Simulation summary

Q: What does HSE06 give for a neutral silicon vacancy defect (VSi) in CoAlSi in P2_1/m, No. 11 (pure-element reservoirs, 36-atom supercell) (remark: doubtful: it includes the strain energy of another functional's geometry)?
A: The E_f is 2.20 eV.

Q: What does SOGGA give for Te substituting for Se (site 2 of 2) in Y8GaP3Se4 in R-3m (1 in 8) (remark: doubtful: it includes the strain energy of another functional's geometry)?
A: The ΔE_sub is 1.09 eV.